Calculated properties

1. Zr2Al2O7 (amorphous), reaction Zr-O + H2O → Zr-OH + H-O of one molecule with one Zr-O bond, for one 2.06 Å Zr–O linkage taken as typical, its target Zr having 8 bonds to O and its leaving O bridging 3 Zr at 111° and 121° to the linkage, with the molecule at the site before reaction: r2SCAN+rVV10 (remark: a learned potential made the glass; other bonds change too) Bader charge of the attacked Zr 2.64 e, Bader charge of the leaving O -1.35 e, Bader charge of the molecule's O -1.43 e, Bader charge of the transferred H 0.64 e
2. ZrO2 (amorphous), reaction Zr-O + H2 → Zr-H + H-O of one molecule with one Zr-O bond, for one 2.02 Å Zr–O linkage taken as typical, its target Zr having 7 bonds to O and its leaving O bridging 3 Zr at 107° and 145° to the linkage, with the molecule at the site before reaction: r2SCAN+rVV10 (remark: a learned potential made the glass) Bader charge of the attacked Zr 2.66 e, Bader charge of the leaving O -1.29 e, Bader charge of the molecule's attacking H -0.04 e, Bader charge of the transferred H 0.00 e
3. ZrSiO4 (amorphous), reaction Zr-O + H2O → Zr-OH + H-O of one molecule with one Zr-O bond, initial state with the molecule next to one 2.09 Å bond chosen for a low-lying saddle point, target Zr bound to 5 O, departing O bound to 3 Zr at 98° and 149° from the bond: r2SCAN+rVV10 (remark: a learned potential made the glass; other bonds change too) Bader charge of the attacked Zr 2.66 e, Bader charge of the leaving O -1.31 e, Bader charge of the molecule's O -1.34 e, Bader charge of the transferred H 0.66 e